Computed values

Crystal & Symmetry & Method & Volume [Å³/atom] \\
\hline
MgZn7S8 & I-42m & r2SCAN & 19.9 \\
K2CdGeSe3S & Cm & PBEsol & 26.2 \\
PdIrSi2 (palladium iridium silicide) & P4mm, no. 99 & MACE-MPA-0 (machine-learned potential) & 14.0 \\
intermetallic Sc2Pt8Bi & P4/mmm, no. 123 & r2SCAN & 17.3 \\